First-principles data

We ran harmonic transition-state theory on r2SCAN+rVV10//rev-vdW-DF2 on Mo(PF$_3$)$_5$* → Mo(PF$_3$)$_4$* + PF$_3$* on hex. MoSi$_2$(10-11) (Si-term.) (remark: the same calculation in rev-vdW-DF2 missed its lab check on barriers) and found that its log10 of the forward rate coefficient in s⁻¹ at 200 °C is 4.9, its log10 of the forward rate coefficient in s⁻¹ at 300 °C is 6.5, its log10 of the forward rate coefficient in s⁻¹ at 400 °C is 7.6 and its log10 of the backward rate constant in site⁻¹ s⁻¹ at 300 °C and unit coverages is -0.6.

We ran HSE06 hybrid DFT on a vacant boron site (Vac$_{B}$) in hexagonal boron nitride (at the measured lattice, charge -2, spin 1/2, about Cs symmetry, nucleus: N with 3 B at 1.44 to 1.49 Å, 2.47 Å from the atom with the most spin, mean of 2 alike) and found that its ¹⁴N A-tensor eigenvalue of smallest magnitude is 7.25 MHz, its intermediate-magnitude principal value of the ¹⁴N hyperfine tensor is 7.29 MHz, its ¹⁴N HFC tensor principal value of greatest magnitude is 11.2 MHz and its core spin-polarisation contribution to the ¹⁴N Fermi contact term is -1.07 MHz.

When the reaction CNH* → CN* + H* on Ru/Si-terminated CsCl-type RuSi(110) is calculated with r2SCAN+rVV10//rev-vdW-DF2 (remark: the same calculation in rev-vdW-DF2 missed its lab check), the forward barrier E$_a$,fwd, referenced to the adsorbed reactant is 1.35 eV.

We ran HSE06//r2SCAN+rVV10 on the removal of one surface atom as HfCl4(g) on initially bare amorphous HfO2, after replacing 7.5 O per nm² by 2 Cl each (1.20 nm² cell) (remark: not checked against measurements; a rebuilt layer, which a real surface needn't reach; an upper bound; one patch of a glass that a learned potential made; the slab may be too thin) and found that its removal energy at the easiest site found, with any ligands taken from the surface is 0.50 eV.

We ran r2SCAN meta-GGA on an ordered alloy with Mg substituting for 1 of 8 Ga atoms in GaAs (gallium arsenide) (F-43m) (Ga$_7$MgAs$_8$ (F-43m), uncharged cell, stretched in the [111] direction with all other strains free to relax) (remark: not checked against measurements; earlier instabilities weren't tested) and found that its ideal tensile strength (first maximum of the true stress) is 11.3 GPa, its critical engineering strain ε$_c$ at peak tensile stress is 14.4 % and its solute-induced relative change in the host's ideal strength in tension is -14.1 %.

We ran LAK on r2SCAN geometries on an O atom (bonded to 2 Ga and 1 Zn at 1.84 to 1.96 Å) in amorphous indium gallium zinc oxide with an atomic ratio of In:Ga:Zn = 1:3:2 (pristine, quenched model 4) (remark: such values missed their lab check; a learned potential made the glass) and found that its ¹⁷O quadrupolar coupling constant C_Q is 5.32 MHz.

When Al–ligand bond cleavage in Al(N(CH$_3$)$_2$)F$_2$* yielding AlF$_2$* + N(CH$_3$)$_2$* on the Al-terminated γ-TiAl (110) facet is calculated with RPBE//rev-vdW-DF2 (remark: this method puts whole depositions too far uphill), the reaction energy relative to isolated adsorbed species, without coadsorbate interactions is 0.50 eV.

We ran r2SCAN+rVV10 on w-AlN:Sc with Sc at 41.7% of cation sites, located in every other (0001) cation plane (unstrained Al$_{28}$Sc$_{20}$N$_{48}$ supercell) and found that its cell volume divided by the number of cation sites is 23.87 Å^3, its unit-cell c/a ratio is 1.554 and its average internal cell parameter u, in units of c is 0.3902.

When ScGe (scandium monogermanide) (Cmcm) is calculated with RPBE (remark: not checked against measurements), the electron-phonon coupling strength λ is 0.268, the λ$_{tr}$ along the a axis is 0.281, the transport electron-phonon coupling constant λ$_{tr}$ along b is 0.269, the transport electron-phonon coupling strength λ$_{tr}$ for current along c is 0.312 and the logarithmic average phonon frequency ω$_{log}$ is 18.3 meV.

We ran ωB97M-V/C-PCM//B3LYP-D4 on Si–O bond cleavage in Si(OSiH$_3$)(OH)$_2$-OSiH$_3$ (a cluster model of SiO$_2$) by H$_3$PO$_4$ in aqueous solution (3 added explicit waters, c(etchant) = 1 mol/L, along the associative path) (remark: this method missed its lab check) and found that its reactant-complex free energy at 25 °C, referenced to the free reactants is 19.0 kJ mol⁻¹, its free energy of intermediate 1 (adduct) at 25 °C with respect to the separated reactants is 53.2 kJ mol⁻¹, its relative Gibbs energy of TS2 (hydrogen transfer, 25 °C, separated reactants as zero) is 69.9 kJ mol⁻¹, its Gibbs free energy change from the separated reactants to the second intermediate, an adduct, at 25 °C is 63.0 kJ mol⁻¹ and its ΔG of the product complex vs. separated reactants (25 °C) is 23.6 kJ mol⁻¹.

We ran ωB97M-V//ωB97X-D3(BJ) on gaseous MoO2Cl⁻ (triplet, anion of: chlorodioxomolybdenum) (remark: the singlet is spin-contaminated, so the true gap may differ much; a ground state's spin is unsure) and found that its singlet–triplet electronic energy gap (E$_S$ − E$_T$) is 0.05 eV.

When perovskite SrTiO3 with 5 Ca for Sr in 8 formula units (one quasi-random cell, stress-free, space group Pm, pseudocubic axes a ≤ b ≤ c, single domain at 0 K and fixed strain) is calculated with r2SCAN+rVV10 with PBEsol's Born charges and ε∞ (remark: this method missed its lab check; the perovskite cell's tilts and polarity may come from its cation order; the cell is polar, so this may be a frozen ferroelectric's response; omits the quantum motion that keeps real SrTiO3 non-polar), the lowest principal static dielectric constant is 116, the principal static dielectric constant ε$_2$ (ε$_1$ ≤ ε$_2$ ≤ ε$_3$) is 174 and the largest principal component of the total (electronic + ionic) static dielectric tensor is 338.

When the fluorine-oxygen pair (F$_{i}$–O$_{i}$) in 4H-silicon carbide (P6$_3$mc) (4H polytype, charge 0, spin 1/2, about Cs symmetry, nucleus: Si with 1 O at 1.75 Å, 1 F at 1.80 Å and 3 C at 1.89 Å, 2.72 Å from the atom with the most spin) is calculated with DD-PBE0 on HSE06 geometries (remark: this charge is never the stable one), the ∫(ρ↑ − ρ↓) dV over the atom's Voronoi cell is 0.019 electrons.

When MgO (magnesium oxide) (Fm-3m) (tensile loading in the [100] direction, uniaxial stress state) is calculated with r2SCAN meta-GGA (remark: past the first instability in r2SCAN), the shortest interatomic distance d(Mg–O) at the highest stress for pairs that were neighbours before straining is 2.04 angstrom and the maximum Mg–O bond length at peak stress (bonds as defined in the unstrained crystal) is 2.46 angstrom.

We ran DD-r2SCAN on the bismuth–vacancy pair (E center) (Bi$_{Si}$–Vac$_{Si}$) in Si (silicon) (overall spin moment 2 μB when the defect charge is +1, 1 μB when it is 0) (remark: the spin is unsure; may be a broken-symmetry spin state; such values missed their lab check) and found that its PL band width W(0 K) for electron capture by the +1 state is 0.08 eV and its FWHM at 0 K of the luminescence from hole capture by a centre of charge 0 is 0.04 eV.

When the gas-phase reaction MoOF4 + SiH(OSiH3)3 → Mo(Si(OSiH3)3)(OH)F4 (second reactant: a molecular model of a hydride; surface modeled: silica) is calculated with PW6B95-D3(BJ)//ωB97X-D3(BJ) (remark: not checked against measurements), the activation enthalpy at 298 K relative to the separated reactants on the singlet surface is 205.9 kJ mol⁻¹.

We ran HSE06 on r2SCAN geometries on a Ga atom (neighbours O at 1.82, 1.86, 1.99 and 2.03 Å; nearest metal Ga at 2.81 Å; 1.82 Å from the defect) at an O vacancy (charge +1; the missing O was bonded to 3 Ga; nearest metals Ga at 1.6 Å, Ga at 1.8 Å, Ga at 2.1 Å, Ga at 3.2 Å and Ga at 3.9 Å) in amorphous In-Ga-O with In:Ga = 1:5 (remark: a learned potential made the glass; this form is never the stable one in HSE06) and found that its s contribution to the local spin moment in the PAW sphere is 0.035 electrons, its p-orbital spin population in the atom's PAW sphere is 0.052 electrons and its d contribution to the atomic spin moment inside the PAW sphere is 0.015 electrons.

We ran RPBE on interstitial N at an asymmetric Σ75 (3 -4 0)/(2 -11 10) GB in fcc Cu, 52.2° (site at rank 30 of 90 in descending stability according to a machine-learned interatomic potential, solute atoms per area 1.04 nm⁻²) (remark: not checked against measurements) and found that its segregation energy vs. lowest-energy bulk site in Cu (E$_{seg}$ < 0: bound) is -0.37 eV.

We ran HSE06 on r2SCAN geometries on an O atom (bonded to 2 In and 1 Ga; 2.64 Å from the defect) at interstitial H (charge -1; as H on metal; nearest metals In at 1.9 Å, In at 1.9 Å, Ga at 2.5 Å, Ga at 2.6 Å and In at 3.2 Å) in amorphous In-Ga oxide (In:Ga = 2:1) (remark: such values missed their lab check; a learned potential made the glass; usually not the lowest form at this charge; includes a lasting rearrangement of the glass) and found that its ¹⁷O quadrupolar coupling constant C_Q is 5.42 MHz.

We ran ωB97M-V//ωB97X-D3(BJ) on H atom loss from gas-phase WH$_2$Cl⁻ to give WHCl⁻ (remark: not checked against measurements) and found that its 0 K dissociation energy is 3.14 eV.

When gaseous BS (name: boron monosulfide) is calculated with PBE0-D3(BJ)//ωB97X-D3(BJ) (remark: not checked against measurements), the VIE is 11.28 eV, the first adiabatic ionization energy is 11.09 eV, the vertical electron affinity EA_v is 2.05 eV and the VDE (anion) is 2.26 eV.

We ran DFT (PBEsol) on the hcp Ru(0001) / 4 atomic planes of fcc Al(111) / hcp Ru(0001) junction (from bottom to top, strain no more than 2.8%, close-packed rows aligned) (remark: the same calculation in r2SCAN missed its lab check; an idealized interface) and found that its Al/upper Ru interface work of adhesion is 4.95 J m⁻².

We ran scalar-relativistic r2SCAN on the Be–Cr pair (neutral atoms, isolated) (lowest electronic state found, unrestricted calculation) (remark: spin-contaminated, so the true ground state's may differ) and found that its net unpaired electron count at an internuclear distance of 1.1 Å is 2, its net unpaired electron count at an internuclear distance of 1.3 Å is 4, its net unpaired electron count at an internuclear distance of 1.4 Å is 4, its net unpaired electron count at an internuclear distance of 1.5 Å is 4 and its net unpaired electron count at an internuclear distance of 1.6 Å is 4.

We ran r2SCAN+rVV10 with HSE06 band edges on Si on Cd's site in wurtzite CdSe (P63mc) (with the pure elements as reservoirs) (remark: not checked against measurements) and found that its ΔH$_f$ (E$_F$ = E$_{VBM}$ + E$_g$/2) is 1.09 eV and its most stable charge state with the Fermi level at midgap is 2 e.